First-principles data

A neutral rhodium antisite on the aluminum site (8-fold site) in intermetallic Rh3CoAl4 [P4/mmm, no. 123] (cell size N_atoms = 32) was studied in PBEsol+DMFT, where its highest long-lived on-site d-electron moment in the paramagnetic (PM) phase equals 0.349 Bohr magnetons and its largest instantaneous d-electron local moment equals 1.352 Bohr magnetons.
Tungsten replacing titanium in intermetallic TiFe4In [F-43m, no. 216] (1 out of 4) was studied in PBEsol+DMFT, where its highest long-lived on-site d-electron moment in the paramagnetic (PM) phase equals 1.325 Bohr magnetons and its largest instantaneous d-electron local moment equals 2.160 Bohr magnetons.
Cd substituting for Mn in YMnCo4 [F-43m] (1 in 4) was studied in PBEsol+DMFT, where its highest long-lived on-site d-electron moment in the paramagnetic (PM) phase equals 3.857 Bohr magnetons and its largest instantaneous d-electron local moment equals 3.956 Bohr magnetons.
Within PBEsol+DMFT, the cobalt vanadium selenide CoV2Se4 [C2/m, no. 12] is found to have a highest long-lived on-site d-electron moment in the paramagnetic (PM) phase of 0.647 Bohr magnetons, a largest instantaneous d-electron local moment of 1.969 Bohr magnetons and a quasiparticle mass renormalisation of 1.862.
Within PBEsol+DMFT, the cobalt titanium oxide Co2TiO4 [Imma, no. 74] (remark: not the ground state) is found to have a highest long-lived on-site d-electron moment in the paramagnetic (PM) phase of 2.860 Bohr magnetons and a largest instantaneous d-electron local moment of 2.886 Bohr magnetons.
Within PBEsol+DMFT, Ru2Co3 [Immm] is found to have a highest long-lived on-site d-electron moment in the paramagnetic (PM) phase of 0.844 Bohr magnetons, a largest instantaneous d-electron local moment of 1.664 Bohr magnetons and a quasiparticle mass renormalisation of 2.108.
Within PBEsol+DMFT, a neutral Li vacancy in LiLa2MoO6 [P21/c] (40-atom cell) is found to have a highest long-lived on-site d-electron moment in the paramagnetic (PM) phase of 0.833 Bohr magnetons and a largest instantaneous d-electron local moment of 1.631 Bohr magnetons.
Within PBEsol+DMFT, the (10-11) face of zirconium manganese germanide ZrMn6Ge6 [P6/mmm, no. 191] (7.7-Å-thick slab) is found to have a highest long-lived on-site d-electron moment in the paramagnetic (PM) phase of 2.924 Bohr magnetons and a largest instantaneous d-electron local moment of 3.227 Bohr magnetons.
Within PBEsol+DMFT, a neutral titanium monovacancy (14-fold site) in titanium platinum silicide Ti3Pt4Si4 [C2/m, no. 12] (cell size N_atoms = 33) is found to have a highest long-lived on-site d-electron moment in the paramagnetic (PM) phase of 0.462 Bohr magnetons and a largest instantaneous d-electron local moment of 1.698 Bohr magnetons.
Within PBEsol+DMFT, the (11-20) surface of RuCo2Ni2Al5 [Cm] (6.1 Å film) is found to have a highest long-lived on-site d-electron moment in the paramagnetic (PM) phase of 0.417 Bohr magnetons, a largest instantaneous d-electron local moment of 1.428 Bohr magnetons and a quasiparticle mass renormalisation of 1.458.
Gallium replacing vanadium in MoVSe2Te2 [P-6m2, no. 187] (1 out of 4) was studied in PBEsol+DMFT, where its highest long-lived on-site d-electron moment in the paramagnetic (PM) phase equals 0.990 Bohr magnetons and its largest instantaneous d-electron local moment equals 1.990 Bohr magnetons.
A neutral chromium monovacancy (site 2 of 2) in barium chromium sulfide Ba3Cr2S6 [R-3c, no. 167] (cell size N_atoms = 44) was studied in PBEsol+DMFT (remark: not the ground state), where its highest long-lived on-site d-electron moment in the paramagnetic (PM) phase equals 3.120 Bohr magnetons and its largest instantaneous d-electron local moment equals 3.343 Bohr magnetons.
Within PBEsol+DMFT, the rubidium cobalt iodide Rb2CoI4 [P2_1/m, no. 11] is found to have a highest long-lived on-site d-electron moment in the paramagnetic (PM) phase of 2.901 Bohr magnetons and a largest instantaneous d-electron local moment of 2.921 Bohr magnetons.
Within PBEsol+DMFT, Na substituting for Sr (site 2 of 3) in Sr3Mn2FeO9 [P3m1] (1 in 9) is found to have a highest long-lived on-site d-electron moment in the paramagnetic (PM) phase of 3.307 Bohr magnetons and a largest instantaneous d-electron local moment of 3.513 Bohr magnetons.
Within PBEsol+DMFT, rutile VO2(110) [P4_2/mnm, no. 136] (6.4-Å-thick slab) is found to have a highest long-lived on-site d-electron moment in the paramagnetic (PM) phase of 0.727 Bohr magnetons, a largest instantaneous d-electron local moment of 1.624 Bohr magnetons and a quasiparticle mass renormalisation of 2.423.
Within PBEsol+DMFT, a (001) film of Hf4VC5 (about 11 Å thick ({100} on the underlying cubic axes), with B for the outermost C) is found to have a highest long-lived on-site d-electron moment in the paramagnetic (PM) phase of 0.101 Bohr magnetons, a largest instantaneous d-electron local moment of 1.744 Bohr magnetons and a quasiparticle mass renormalisation of 1.036.
Zr4TiCrN6 [P3m1] was studied in PBEsol+DMFT, where its highest long-lived on-site d-electron moment in the paramagnetic (PM) phase equals 1.997 Bohr magnetons and its largest instantaneous d-electron local moment equals 2.493 Bohr magnetons.
Zirconium replacing manganese in CrB-type MnB (1 out of 12) was studied in PBEsol+DMFT, where its highest long-lived on-site d-electron moment in the paramagnetic (PM) phase equals 1.584 Bohr magnetons and its largest instantaneous d-electron local moment equals 2.405 Bohr magnetons.
Within PBEsol+DMFT, LiMgPdSn-type TiFeCoSn is found to have a highest long-lived on-site d-electron moment in the paramagnetic (PM) phase of 0.774 Bohr magnetons and a largest instantaneous d-electron local moment of 1.797 Bohr magnetons.
Pd5CdP [P4/mmm] was studied in PBEsol+DMFT, where its highest long-lived on-site d-electron moment in the paramagnetic (PM) phase equals 0.014 Bohr magnetons and its largest instantaneous d-electron local moment equals 0.679 Bohr magnetons.
intermetallic CoCu3Al4(110) [P4/mmm, no. 123] (4.1-Å-thick slab) was studied in PBEsol+DMFT, where its highest long-lived on-site d-electron moment in the paramagnetic (PM) phase equals 0.640 Bohr magnetons, its largest instantaneous d-electron local moment equals 1.440 Bohr magnetons and its quasiparticle mass renormalisation equals 1.759.
A neutral Li-on-La antisite in LiLa2RuO6 [P21/c] (40-atom cell) was studied in PBEsol+DMFT (remark: not the ground state), where its highest long-lived on-site d-electron moment in the paramagnetic (PM) phase equals 2.190 Bohr magnetons and its largest instantaneous d-electron local moment equals 2.554 Bohr magnetons.
the rubidium manganese vanadium bromide RbMnVBr6 [P312, no. 149] was studied in PBEsol+DMFT, where its highest long-lived on-site d-electron moment in the paramagnetic (PM) phase equals 4.857 Bohr magnetons and its largest instantaneous d-electron local moment equals 4.871 Bohr magnetons.
V3MnGa2C2 [P3m1] was studied in PBEsol+DMFT, where its highest long-lived on-site d-electron moment in the paramagnetic (PM) phase equals 1.603 Bohr magnetons and its largest instantaneous d-electron local moment equals 2.449 Bohr magnetons.
Within PBEsol+DMFT, the (11-20) face of lithium chromium selenide LiCrSe2 [P-3m1, no. 164] (10.9-Å-thick slab) is found to have a highest long-lived on-site d-electron moment in the paramagnetic (PM) phase of 3.313 Bohr magnetons and a largest instantaneous d-electron local moment of 3.522 Bohr magnetons.
A film with its surfaces parallel to the (100) planes of intermetallic FeCo2Pt (approximately 7 Å thick) was studied in PBEsol+DMFT, where its highest long-lived on-site d-electron moment in the paramagnetic (PM) phase equals 2.769 Bohr magnetons and its largest instantaneous d-electron local moment equals 2.926 Bohr magnetons.
A neutral palladium antisite on the iron site (site 1 of 4) in intermetallic Fe15Pd [Pm-3m, no. 221] (cell size N_atoms = 32) was studied in PBEsol+DMFT, where its highest long-lived on-site d-electron moment in the paramagnetic (PM) phase equals 2.254 Bohr magnetons and its largest instantaneous d-electron local moment equals 2.593 Bohr magnetons.
Within PBEsol+DMFT, indium replacing tantalum (site 1 of 2) in Ta2CrSe4Te2 [P3m1, no. 156] (1 out of 8) is found to have a highest long-lived on-site d-electron moment in the paramagnetic (PM) phase of 2.430 Bohr magnetons and a largest instantaneous d-electron local moment of 2.966 Bohr magnetons.
the copper manganese indium selenide CuMn2InSe4 [I-42m, no. 121] was studied in PBEsol+DMFT, where its highest long-lived on-site d-electron moment in the paramagnetic (PM) phase equals 4.770 Bohr magnetons and its largest instantaneous d-electron local moment equals 4.795 Bohr magnetons.
Within PBEsol+DMFT, intermetallic MgPt4Pd4 [I4/mmm, no. 139] is found to have a highest long-lived on-site d-electron moment in the paramagnetic (PM) phase of 0.053 Bohr magnetons, a largest instantaneous d-electron local moment of 0.707 Bohr magnetons and a quasiparticle mass renormalisation of 1.039.
Osmium replacing iron (site 2 of 3) in iron gallium silicide Fe6GaSi [P4/mmm, no. 123] (8.33% Os substitution) was studied in PBEsol+DMFT, where its highest long-lived on-site d-electron moment in the paramagnetic (PM) phase equals 2.352 Bohr magnetons and its largest instantaneous d-electron local moment equals 2.625 Bohr magnetons.
Within PBEsol+DMFT, Cl substituting for O (site 2 of 2) in Ta2VO6 [P42/mnm] (1 in 24) (remark: not the ground state) is found to have a highest long-lived on-site d-electron moment in the paramagnetic (PM) phase of 2.923 Bohr magnetons and a largest instantaneous d-electron local moment of 3.034 Bohr magnetons.